First-principles data

Task: estimate the r2SCAN result for Ru5Rh3 (#25).
Answer: volume-normalised absorption cross-section of a small spherical particle in water over 400–700 nm 5.8 μm²/μm³ and volume-normalised absorption cross-section of a small spherical particle in water over 700–1350 nm 2.3 μm²/μm³

Task: estimate the r2SCAN result for TiNbInC (#187).
Answer: volume-normalised absorption cross-section of a small spherical particle in water over 400–700 nm 12 μm²/μm³ and volume-normalised absorption cross-section of a small spherical particle in water over 700–1350 nm 5.0 μm²/μm³

Q: What does r2SCAN give for YZn2Al3 (#12)?
A: The volume-normalised absorption cross-section of a small spherical particle in water over 400–700 nm is 9.0 μm²/μm³ and the volume-normalised absorption cross-section of a small spherical particle in water over 700–1350 nm is 3.1 μm²/μm³.

Q: What does r2SCAN give for Au3GeSb (#12)?
A: The volume-normalised absorption cross-section of a small spherical particle in water over 400–700 nm is 14 μm²/μm³ and the volume-normalised absorption cross-section of a small spherical particle in water over 700–1350 nm is 3.9 μm²/μm³.

Task: estimate the r2SCAN result for Sr4InAl3 (Pmm2).
Answer: volume-normalised absorption cross-section of a small spherical particle in water over 400–700 nm 26 μm²/μm³ and volume-normalised absorption cross-section of a small spherical particle in water over 700–1350 nm 8.3 μm²/μm³

Task: estimate the r2SCAN result for CrGa2 (P4/mmm).
Answer: volume-normalised absorption cross-section of a small spherical particle in water over 400–700 nm 8.0 μm²/μm³ and volume-normalised absorption cross-section of a small spherical particle in water over 700–1350 nm 5.2 μm²/μm³

Q: What does r2SCAN give for Ti3Ni4Al2 (#164)?
A: The volume-normalised absorption cross-section of a small spherical particle in water over 400–700 nm is 11 μm²/μm³ and the volume-normalised absorption cross-section of a small spherical particle in water over 700–1350 nm is 5.4 μm²/μm³.

Task: estimate the r2SCAN result for YbZrAs2 (#166).
Answer: volume-normalised absorption cross-section of a small spherical particle in water over 400–700 nm 16 μm²/μm³ and volume-normalised absorption cross-section of a small spherical particle in water over 700–1350 nm 7.9 μm²/μm³

Task: estimate the r2SCAN result for Ag2ZnSn (#123).
Answer: volume-normalised absorption cross-section of a small spherical particle in water over 400–700 nm 9.1 μm²/μm³ and volume-normalised absorption cross-section of a small spherical particle in water over 700–1350 nm 2.0 μm²/μm³

Q: What does r2SCAN give for ScZr5 (#65)?
A: The volume-normalised absorption cross-section of a small spherical particle in water over 400–700 nm is 16 μm²/μm³ and the volume-normalised absorption cross-section of a small spherical particle in water over 700–1350 nm is 4.7 μm²/μm³.

Task: estimate the r2SCAN result for millerite (NiS).
Answer: volume-normalised absorption cross-section of a small spherical particle in water over 400–700 nm 22 μm²/μm³ and volume-normalised absorption cross-section of a small spherical particle in water over 700–1350 nm 4.3 μm²/μm³

Q: What does r2SCAN give for rhombohedral Dy2Zn17?
A: The volume-normalised absorption cross-section of a small spherical particle in water over 400–700 nm is 8.8 μm²/μm³ and the volume-normalised absorption cross-section of a small spherical particle in water over 700–1350 nm is 4.3 μm²/μm³.